formula  system  method  remark  result
fluorinated monoclinic HfO2(-111) surface with 18.3 F atoms per nm²  recoil ejection of HfF from the surface, single trajectory, 12.42 eV kick to the whole HfF group along the outward normal (4 Hf-O and 4 Hf-F surface bonds, Hf 2.02 Å below the topmost atom), 1.31 nm² cell at 0 K, fragment taken as the kicked atoms with the ligands they carried, less any lost on the way  r2SCAN molecular dynamics  may be off, as the trajectory didn't conserve energy well  height of the departing fragment above its starting position at 139.06 fs 3.54 Å; height of the departing fragment above its starting position at 168.37 fs 4.03 Å; height of the departing fragment above its starting position at 198.37 fs 4.55 Å; height of the departing fragment above its starting position at 225.37 fs 5.02 Å; height of the departing fragment above its starting position at 258.37 fs 5.54 Å; height of the departing fragment above its starting position at 292.86 fs 6.02 Å
rearranged form of amorphous InGaZnO4 with OH, then modified (added HF: 3.4 per nm²)  recoil ejection of ZnF from the surface, kick along the outward normal to the group ZnF as a whole with ligands that it shared with its neighbours, which has 3 Zn-O and 1 F-Zn bonds to the surface and whose Zn lies 1.29 Å below the highest atom, 1.16 nm² cell at 0 K, one trajectory after a recoil of 8.927 eV, the departing fragment being the kicked atoms with any ligands that hung on them, less any that have broken away  r2SCAN molecular dynamics  may be off, as the trajectory didn't conserve energy well; a learned potential made the glass  height of the departing fragment above its starting position at 119.8 fs 3.52 Å; height of the departing fragment above its starting position at 154.3 fs 4.01 Å; height of the departing fragment above its starting position at 203.78 fs 4.50 Å